Computed values

Formula & Space group & Functional & Result \\
\hline
rhombohedral ScBiSe$_{3}$ & R3m, #160 & r2SCAN+rVV10 & closest Sc–Se contact distance 2.64 Å; closest Bi–Se contact distance 2.80 Å \\
orthorhombic SnSCNF & Pnma, #62 & r2SCAN+rVV10 & closest C–N contact distance 1.18 Å; closest C–S contact distance 1.62 Å; closest Sn–N contact distance 2.20 Å; closest Sn–F contact distance 2.22 Å \\